Simulation summary

[LDA] Y2ScN3 in P-3m1, (11-20) surface, 10.0 Å film (remark: doubtful: it includes the strain energy of another functional's geometry): surface energy σ = 2.4 J/m2
[r²SCAN+SOC] TaNb2Ge2 in P4/mbm, No. 127, point defect Al(Ge), 1 in 12: average DOS within approximately ±0.4 eV of the Fermi level = 0.482 states/eV per atom
[HSE06] CsLuTe2 in P63/mmc, No. 194: electron effective mass = 0.42 m₀
[PBEsol] Zr2Ta3Ge4 in P21/c, No. 14: average DOS within approximately ±0.4 eV of the Fermi level = 0.364 states/eV per atom, shear modulus (VRH average) = 102.9 GPa, modulus of elasticity (Hill average) = 258.6 GPa, Poisson's ratio νH in the Hill approximation = 0.256, isotropic aggregate VP = 5.348 km/s, transverse acoustic velocity vT in polycrystalline form = 3.063 km/s
[PBEsol] KNa2VO4 in I-42m, No. 121, point defect Ba(Na), 1 in 8: substitution energy = -0.1 eV
[r²SCAN+D4] BeCd3S2Te2 in R3m, No. 160, (11-20)-oriented surface, 10.5 Å film: calculated VBM–CBM gap = 1.7 eV
[PET-OMat-S (machine-learned potential)] RhPd2Cu9 in P4/mmm, No. 123, point defect V(Cu)^{0} (site 3 of 4), 48-atom cell, from the pure elements: formation enthalpy = 1.2 eV
[r²SCAN+D3(BJ)] Ca2HFBrCl in I212121, No. 24: shear modulus (VRH average) = 21.50 GPa, modulus of elasticity (Hill average) = 52.63 GPa, Ca2HFBr2–Ca2HFCl2 mixing energy (P-4m2 endmembers as reference) = 10.33 meV per atom
[r²SCAN] BiSeBr, point defect S(Se) in a sheet, 1 in 12 (remark: doubtful): electron affinity χ = 4.6 eV
[HSE06] VPd7 in I4/mmm, No. 139, (100)-oriented surface, 7.7 Å film: calculated VBM–CBM gap = 0.0 eV
[r²SCAN+SOC] NbRuCu in I4mm, Hf substituting for Nb, 1 in 9: average DOS within approximately ±0.4 eV of the Fermi level = 0.463 states/eV per atom
[r²SCAN] HfAu5 in C2/m, No. 12, point defect V(Au)^{0} (site 2 of 3), 36-atom cell: mean radial shift ⟨Δr⟩ of the defect's first neighbours (negative if inward) = -0.070 angstrom, largest host-atom relaxation distance = 0.143 angstrom
[HISS] In2Ga3As2Sb3 in Imm2, (100) surface, 4.3 Å film: calculated VBM–CBM gap = 1.4 eV
[SevenNet-l3i5 (machine-learned potential)] Hf3TaAl2C2 in P3m1, neutral Hf vacancy (site 1 of 3), 32-atom cell, from the pure elements: formation enthalpy = 3.9 eV
[PBEsol] CaCuSn in P4/nmm, No. 129: average DOS within approximately ±0.2 eV of the Fermi level = 0.491 states/eV per atom
[MACE-MPA-0 (machine-learned potential)] Cr4Ru in I4/m, No. 87, (100)-oriented surface, 12.8 Å film: surface energy σ = 2.9 J/m2